First-principles data

Within PET-OMat-S (machine-learned potential), Cu$_3$Ge (Pm$\bar{3}$m, #221) is found to have a ΔE$_f$ of 0.02 eV/atom.

Ga$_4$S$_4$TeSe (Imm2, #44) was studied in SOGGA (remark: doubtful: it includes the strain energy of another functional's geometry), where its ΔE$_f$ equals -0.58 eV/atom.

Within SCAN+rVV10, ZrTiC (P-62m) is found to have a ΔE$_f$ of -0.43 eV/atom.

Within MACE-MPA-0 (machine-learned potential), In$_4$CN$_2$O (I$\bar{4}$2m, #121) is found to have a ΔE$_f$ of -0.11 eV/atom.

Rb2ZnGeS4 (I-42m) was studied in DFT (LDA), where its ΔE$_f$ equals -1.01 eV/atom.

KAgGa$_2$S$_4$ (I$\bar{4}$2m, #121) was studied in LAK (remark: doubtful: it includes the strain energy of another functional's geometry), where its ΔE$_f$ equals -0.90 eV/atom.

Within rVV10, AgCo$_2$BO$_4$ (I$\bar{4}$2m, #121) (remark: not the ground state; doubtful: it includes the strain energy of another functional's geometry) is found to have a ΔE$_f$ of -1.24 eV/atom.

Within AM05, Mn2AlSi (I4mm) (remark: doubtful: it includes the strain energy of another functional's geometry) is found to have a ΔE$_f$ of -0.33 eV/atom.